Compound; Space group; Method; Formation energy per atom [eV/atom]
Ga₆HfY; P4/mmm; HSE06 hybrid DFT; -0.5